Formula & Space group & Theory & Resistivity times mean free path along worst axis [×10⁻¹⁶ Ω m²] \\
\hline
TiNb$_{3}$V & P2$_{1}$/m, #11 & DFT (r2SCAN) & 15.5 \\